Computed values

* Fe2Pd8Zn [C2/m]: r2SCAN + SOC magnetocrystalline anisotropy constant 0.73 MJ/m³, magnetocrystalline anisotropy (MCA) 0.36 meV per magnetic atom, magnetic anisotropy field HK 2.9 T, magnetic hardness parameter 1.52, upper bound on (BH)_max 79 kJ/m³, spin magnetization μ₀M 0.63 T
* ScZrV2O6 [P1]: r2SCAN+U magnitude of CQ(Zr) 18.1 MHz, highest Zr NQR frequency 5.36 MHz
* NaTlPb2Cl6 [R3]: r2SCAN+rVV10 convex hull distance ΔE_hull 72 meV per atom, cohesive energy (E_coh) 3.25 eV/atom, ρ_calc 4.64 g/cc, formation energy with SOC -1.410 eV/atom
* DyMo6S8 [R-3]: DFT-r2SCAN bulk modulus B0 97 GPa
* NaIn2NpBr6 [R3]: r2SCAN+rVV10 atomic volume 34.7 Å³ per atom
* HfV4Ru5 [P4/mmm]: DFT-r2SCAN electron occupation of the 5d subshell per hafnium atom 3.0, occupied Hf 5d band centre relative to EF -2.38 eV, electron occupation of the 3d subshell per vanadium atom 3.8, occupied V 3d band centre relative to EF -2.85 eV, electron occupation of the 4d subshell per ruthenium atom 7.3, occupied Ru 4d band centre relative to EF -3.39 eV
* C15 NbCo2 [Fd-3m]: DFT-r2SCAN formation energy -0.07 eV/atom [lab value: formation enthalpy = -13.7 kcal/mol (298 K)]
* AgAlSiO4 [R3c]: DFT-r2SCAN shortest Si–O distance 1.60 Å, shortest Al–O distance 1.72 Å, shortest Ag–O distance 2.30 Å